{"compound": "CaMgTi₄O₈", "space_group": "Amm2, no. 38", "method": "HSE06", "elastic-constant Debye temperature T_D [K]": 663.8}
{"compound": "GaVO4", "space_group": "Cmcm", "method": "PBEsol", "elastic-constant Debye temperature T_D [K]": 532.9}
{"compound": "PdPtSi₂", "space_group": "Pmn2₁, no. 31", "method": "PBEsol", "elastic-constant Debye temperature T_D [K]": 371.3}
{"compound": "La₂AlCd", "space_group": "P4/mmm, no. 123", "method": "HISS", "elastic-constant Debye temperature T_D [K]": 239.3}
{"compound": "Ru₂CuZn", "space_group": "P4mm, no. 99", "method": "HSE06", "elastic-constant Debye temperature T_D [K]": 450.3}
{"compound": "WRh₃Al₄", "space_group": "Pmmm, no. 47", "method": "PBEsol", "elastic-constant Debye temperature T_D [K]": 472.8}
{"compound": "PdRh₂Pt", "space_group": "I-4m2, no. 119", "method": "PBEsol", "elastic-constant Debye temperature T_D [K]": 385.3}
{"compound": "Zr₂GaS₄", "space_group": "P2/m, no. 10", "method": "PBEsol", "elastic-constant Debye temperature T_D [K]": 287.6}
{"compound": "potassium tin tribromide", "space_group": "R3c, no. 161", "method": "vdW-DF-cx", "elastic-constant Debye temperature T_D [K]": 102.8}
{"compound": "SrCaOTe", "space_group": "P6₃mc, no. 186", "method": "HSE06", "elastic-constant Debye temperature T_D [K]": 232.3}
{"compound": "Zn2Sn2Bi3As", "space_group": "C2", "method": "PET-MAD-S 1.6 (machine-learned potential)", "elastic-constant Debye temperature T_D [K]": 182.5}
{"compound": "NaScTiPbO6", "space_group": "R3", "method": "PBEsol", "elastic-constant Debye temperature T_D [K]": 472.2}